1. Heusler MnCo2Sb [Fm-3m]: SevenNet-l3i5 (machine-learned potential) lowest optical phonon at the zone centre (negative if imaginary) 110.1 cm⁻¹
2. Sc2ZnSnO6 [#146], -1% uniaxial strain along [0001]: DD-r2SCANH theoretical smallest direct gap 5.895 eV
3. AuCuAl [#156]: PBEsol formation energy -0.2 eV per atom
4. TiPb2O6 [#162]: SevenNet-0 (machine-learned potential) volume 13 Å³ per atom
5. In2Al2P3Sb [Cm], on the lattice of In2Al2As3Sb: SevenNet-l3i5 (machine-learned potential) (remark: without LO-TO splitting) highest zone-center phonon 360 cm⁻¹
6. AuGaTe2 [I-42d]: r²SCAN lowest optical phonon at the zone centre (negative if imaginary) 19.81 cm⁻¹
7. AuCuIn2Se4 [#82]: PBEsol lowest optical phonon at the zone centre (negative if imaginary) 17.64 cm⁻¹
8. YInSiGeO7 [#1]: PBEsol static dielectric constant 10
9. K2Li2TiSe4 [C222]: r²SCAN density 3.090 g/cm³, mean distance to the nearest neighbour 2.671 Å, lattice constant a 6.090 Å, lattice constant b 13.27 Å, lattice constant c 6.059 Å, mean distance from the Se site to its 3 nearest neighbours 2.499 Å
10. Ag2Ni2AsP [P4mm]: AM05 (remark: doubtful: it includes the strain energy of another functional's geometry) formation energy -0.1 eV per atom
11. BaMgCu2 [#166], on the lattice of BaMgAu2: HSE12s density of states within about 0.2 eV of the Fermi level 0.502 states/eV per atom, mean Fermi velocity 6.302 10⁵ m/s
12. Pb2TiNbO6 [#123]: PBEsol volume 13 Å³ per atom
13. Mg2STe [P3m1], +1.5% biaxial strain in the (0001) plane: rSCAN theoretical smallest direct gap 2.160 eV
14. ZnHgSn2O6 [#146]: mTASK electron effective mass 0.19 electron masses
15. magnesia [#225], +1% uniaxial strain along [001]: PBEsol energy relative to the unstrained cell 0.681 meV/atom, uniaxial stress, positive in tension 2.343 GPa
16. BaTaO3 [#123]: PBEsol formation energy -3.0 eV per atom
17. Ti3Cu2 [#139], at 4 GPa: PET-OMAD-S (machine-learned potential) (remark: without LO-TO splitting) highest zone-center phonon 297 cm⁻¹
18. zinc molybdenum oxide [#13]: PET-OMat-S (machine-learned potential) lowest optical phonon at the zone centre (negative if imaginary) 92.43 cm⁻¹
19. Ra2Mg4Se5S [#5]: r²SCAN volume 27 Å³ per atom
20. HfZrCN [#160]: PBEsol volume 12 Å³ per atom
21. WAgGa [P4/nmm]: PBEsol formation energy 0.1 eV per atom
22. Mg2Cd3SeTe4 [R3m]: r²SCAN hole mass (harmonic mean over directions) 0.338 m_e
23. CaAgCu4 [#216]: MS2 (remark: doubtful: it includes the strain energy of another functional's geometry) formation energy -0.1 eV per atom
24. W8NbMo [P-1]: r²SCAN volume 16 Å³ per atom
25. SnZrCl6 [#148]: HSEsol (remark: without LO-TO splitting) highest zone-center phonon 333 cm⁻¹
26. CoIr3Sb4Te4 [#146], +2.4% biaxial strain in the (0001) plane, other dimensions held: HSE03 theoretical band gap 1.0 eV
27. Fe9Ge [#12]: HSE06 formation energy -0.1 eV per atom
28. BaGaPO [#156]: PBEsol (remark: doubtful) electron effective mass 0.30 electron masses
29. In2SeBr2Cl2 [#69]: HSE06 density 3.736 g/cm³, mean distance to the nearest neighbour 2.749 Å, lattice constant a 8.635 Å, lattice constant b 10.23 Å, lattice constant c 10.86 Å, mean distance from Cl to its nearest neighbour 2.446 Å
30. MgNb2Ni3 [#123]: r2SCAN+rVV10 volume 14 Å³ per atom
31. Mg2CdZnSe4 [#38]: HSE06 theoretical band gap 2.6 eV
32. Al6N4PAs [#156]: PBEsol volume 13 Å³ per atom